Computed values

1. InTi₂N [P6₃/mmc, no. 194], -1.6% strain applied along the [1-100] axis: PET-OMAD-S (machine-learned potential) energy relative to the unstrained cell 1.964 meV/atom, uniaxial stress, positive in tension -3.054 GPa
2. VSiC₂ [P3m1, no. 156], +1% strain along [11-20], no Poisson relaxation: MACE-MPA-0 (machine-learned potential) energy relative to the unstrained cell 1.066 meV/atom, uniaxial stress, positive in tension 3.086 GPa
3. Ga₄NP₂As [Cm, no. 8], +3% strain applied along the [001] axis: SOGGA energy relative to the unstrained cell 6.801 meV/atom, uniaxial stress, positive in tension 3.997 GPa
4. Sn₂Pb₂S₃Te [Pmm2, no. 25], -3.6% strain along [100], no Poisson relaxation: DFT-r2SCAN energy relative to the unstrained cell 10.21 meV/atom, uniaxial stress, positive in tension -3.280 GPa
5. Al₆NiPtTi₄ [Imm2, no. 44], (001) plane strained biaxially by +1%: MACE-MPA-0 (machine-learned potential) energy relative to the unstrained cell 1.523 meV/atom, mean in-plane stress, positive in tension 1.562 GPa
6. cubic trisilicon tetranitride, +3% biaxial (111) strain at constant perpendicular cell length: MACE-MPA-0 (machine-learned potential) energy relative to the unstrained cell 40.04 meV/atom, mean in-plane stress, positive in tension 23.19 GPa
7. magnesium carbodiimide [R-3m, no. 166], (11-20) plane strained biaxially by -1.5%: MACE-MPA-0 (machine-learned potential) energy relative to the unstrained cell 4.306 meV/atom, mean in-plane stress, positive in tension -3.979 GPa
8. NbTiGe₂Si₂ [C2, no. 5], -2.4% strain along [010], no Poisson relaxation: PET-OMAD-S (machine-learned potential) energy relative to the unstrained cell 7.319 meV/atom, uniaxial stress, positive in tension -6.748 GPa